Computed values

crystal  system  theory  remark  packing density with the lowest energy per molecule (out of 2.61, 3.49 and 5.23) [molecules/nm²]
bare rutile TiO2(110)  ordered monolayer of the amine C18H39N (R-NH2 → RNH2*, R = octadecyl)  BEEF-vdW on rev-vdW-DF2 geometries  this kind of calculation missed its lab check; sensitive to the slab's thickness; at one density or more, not every molecule is bonded to the surface  2.61